First-principles data

According to rigid-ion Morse (force field), CoSnO3 (R3c) (remark: not the ground state) has an elastic constant C44 of 99.44 GPa, a highest zone-centre vibration of the computed cell of 789.9 cm⁻¹, a Poisson's ratio (Hill average) of 0.268, a longitudinal speed of sound in a polycrystal of 6.728 km/s, a transverse speed of sound in a polycrystal of 3.787 km/s and an elastic Debye temperature of 560.0 K.

At the PBE+D3(BJ) level, a (001) slab of B1 AlAs (d_slab = 8.0 Å) shows a work function of 4.8 eV.

According to r²SCAN, the (11-20) surface of Cs2O (R-3m) (10.7 Å film) has an electron affinity of 1.2 eV. Measurements on Cs2O (R-3m) find an electron affinity of 0.6 eV (n-type).

At the PET-OMat-S (machine-learned potential) level, neutral V_Te (next to 2 Ag, 3 Ta and 7 Te) in monoclinic Ta2AgLiTe6 (No. 12) (30-atom cell, μi = μi(pure element)) shows a defect formation energy of 0.8 eV.

According to PBE, the (110) surface of B2 MgLa (Pm-3m) (14.0 Å film) has a density of states within about 0.2 eV of the Fermi level of 1.134 states/eV per atom.

At the r²SCAN level, a (110) slab of orthorhombic AlGaMn2 (No. 47) (d_slab = 13.0 Å) (remark: doubtful: it includes the strain energy of another functional's geometry) shows a surface energy of 1.4 J/m2.

At the PET-OMat-S (machine-learned potential) level, orthorhombic CSi2 (No. 74) shows a volume of 13 Å³/atom.

According to PBE, monoclinic AlSc4N5 (No. 12) (remark: doubtful: the gap is so narrow that the bands may be inverted) has a mean electron mass of 0.27 m_e.